DFT results

Q: What does hybrid DFT (HSE06) give for an As vacancy near the interface of pseudomorphic In0.5Ga0.5As on InP(001) (0.8 Å into In0.5Ga0.5As from interface 1, local environment 1 Ga + 3 In) (remark: one site in one model; one charge is only metastable; not converged with the cell's size; this method missed its lab check)?
A: The energy of the -2/-3 transition level relative to the valence-band edge of InP is 1.70 eV and the energy from the -2/-3 defect transition level up to the InP CBM is -0.38 eV.

Task: estimate the TASK result for a P vacancy near the HfO2/In-terminated InP(001) interface (8.0 Å into the InP from interface 1, the upper cation-terminated (001) face of InP against HfO2, site bonded to 4 In) (remark: one site in one model; a metastable level in HSE06; not converged with the cell's size; the same calculation in HSE06 missed its lab check).
Answer: energy of the +3/+2 transition level relative to the valence-band edge of InP 0.11 eV and energy of the +1/0 transition level relative to the valence-band edge of InP 1.02 eV